Crystal & Theory & Minimum adsorbate–surface C–Ni distance [Å] & Minimum adsorbate–surface H–Ni distance [Å] & Minimum adsorbate–surface N–Ni distance [Å] & max. C-H bond length (adsorbate) [Å] & Intra-adsorbate C–N bond length [Å] & Intra-adsorbate N–H bond length [Å] \\
\hline
CH$_{2}$NH adsorbed on the Ni(111) surface & rev-vdW-DF2 & 2.06 & 1.78 & 1.91 & 1.15 & 1.39 & 1.02 \\